Computed values

## Nb6CuAsP (No. 174)
AM05 results
atomic volume: 16.0 Å³/atom

## V2Sn3Se10 (No. 12), isolated sheet, 2-layer
HSE06+D3(BJ) results
magnetization M: 0.19 μB/atom

## BaZnGa (No. 194), neutral point defect Zn_Ga, simulation box of 24 atoms
r2SCAN results
mean radial displacement of the defect's first coordination shell (positive outward): 0.069 Å
largest displacement of a host atom: 0.069 Å

## Hg2Zn8S2Te5Se3 (C2)
LDA results
m_e*: 0.06 m0